r²SCAN gives Sr2Zn4In3Sn (P-4m2) a principal EFG component V$_{zz}$ at the Sr site of 2.16 ×10²¹ V/m², a η of the EFG at Sr of 0.42, an unsigned quadrupole coupling constant (QCC) of Sr of 15.9 MHz, a highest-frequency Sr NQR line of 2.61 MHz, a principal EFG component V$_{zz}$ at the Sn site of -12.6 ×10²¹ V/m² and a η of the EFG at Sn of 0.00.